Calculated properties

Task: estimate the HSEsol result for a (001)-oriented BaCuAs surface (P2₁3, cubic) (t_film = 9.9 Å).
Answer: theoretical VBM–CBM gap 1.44 eV

Q: What does PBEsol give for a (100)-oriented ordered Sr₀.₂Ca₀.₈S surface (C2/m, monoclinic) (t_film = 11.6 Å)?
A: The theoretical VBM–CBM gap is 1.50 eV.

Task: estimate the HSE06 result for the (001) surface of AgBO2 (C2/c) (5.7 Å film).
Answer: theoretical VBM–CBM gap 4.01 eV

Q: What does LDA give for a (001) film of Ni4Au2Si7 (about 8 Å thick, with Co for the outermost Ni)?
A: The theoretical VBM–CBM gap is 0.00 eV.

Task: estimate the HSE06 result for a (001)-oriented TaNb₂W₈ surface (C2/m, monoclinic) (t_film = 20.6 Å).
Answer: theoretical VBM–CBM gap 0.00 eV

Task: estimate the MGGAC result for Ag₄Hg₂SeSI₄ (Cm, monoclinic).
Answer: theoretical VBM–CBM gap 2.12 eV

Q: What does PBEsol give for a (110)-oriented MgLaAgIn surface (F4̄3m, cubic) (t_film = 10.3 Å)?
A: The theoretical VBM–CBM gap is 0.00 eV.

Task: estimate the mBEEF result for the (110) surface of HfZr2Cu (P4/mmm) (11.1 Å film).
Answer: theoretical VBM–CBM gap 0.00 eV

Task: estimate the PBEsol result for a (110)-oriented Mn₄Co₃Ni surface (P4/mmm, tetragonal) (t_film = 4.0 Å).
Answer: theoretical VBM–CBM gap 0.00 eV

Task: estimate the LDA result for a 2D sheet of SbS₂ (C2/m, monoclinic) (layer number N = 1).
Answer: theoretical VBM–CBM gap 1.28 eV

Q: What does PBEsol give for the (110) surface of TiRu2Ni3Al4 (P4mm) (4.2 Å film)?
A: The theoretical VBM–CBM gap is 0.00 eV.

Q: What does PBEsol give for Sr₂Cu₃O₅ (Immm, orthorhombic)?
A: The theoretical VBM–CBM gap is 0.00 eV.